Computed values

SrGe3Te4 (Pm) by rVV10 -> volume 31.5 Å³/atom
PdRb2H6 (Fm-3m), biaxial ε_∥ = -0.5%, (001) plane by LDA+SOC -> volume 15.6 Å³/atom
Sn3Ge (I-42d) by MACE-MPA-0 (machine-learned potential) -> volume 26.0 Å³/atom
TlFeRuTa (F-43m) by DFT (PBEsol) -> volume 15.2 Å³/atom
TiVNb16 (C2/m) by MACE-MPA-0 (machine-learned potential) -> volume 17.9 Å³/atom
HfAg2MgSe4 (I-4) by DFT (PBEsol) -> volume 26.4 Å³/atom
Hf3RhMn2Al3 (P-62m) by r2SCAN meta-GGA -> volume 16.8 Å³/atom
ZnMg3CsPAs2 (Pmm2), biaxial ε_∥ = -1.5%, (010) plane by GAM -> volume 26.0 Å³/atom